Calculated properties

Formula & Symmetry & Method & Remark & Formation energy from the elements [eV/atom] \\
\hline
tetragonal MoSiC₂ & P4̄m2 & PBEsol & - & 0.41 \\
MgCdCo2O4 & Pm & PBEsol & - & -1.20 \\
Hg3SeTe2 & P3m1 & PET-OMAD-S+D3(BJ) (machine-learned potential) & - & -0.06 \\
ScAlO3 & Cm & PBEsol & - & -3.26 \\
rhombohedral ordered Al₀.₅Ga₁.₅O₃ & R3 & r²SCAN & - & -2.37 \\
monoclinic InSb₃Se₂Te₄ & Cm & PET-MAD-S 1.6 (machine-learned potential) & - & -0.27 \\
BaCaZr2O6 & Imm2 & revPBE & doubtful: it includes the strain energy of another functional's geometry & -3.09 \\
TiSnS4 & Imma & PET-MAD-S 1.6 (machine-learned potential) & - & -1.00 \\
rhombohedral FeNi₃ & R3̄m & PBEsol & - & -0.01 \\
monoclinic Au₃Pd₂Pt₂Rh & P2/m & PET-OMat-S (machine-learned potential) & - & 0.00 \\
tetragonal SnZr₂Pb₃O₉ & P4mm & PBEsol & - & -2.19 \\
monoclinic ordered In₀.₅Al₁.₅O₃ & Cm & SevenNet-l3i5 (machine-learned potential) & - & -2.51 \\